DFT results

When magnesium sodium aluminum selenide (Mg<sub>2</sub>NaAlSe<sub>4</sub>) (No. 121) is calculated with HSE06, the calculated band gap is 3.56 eV.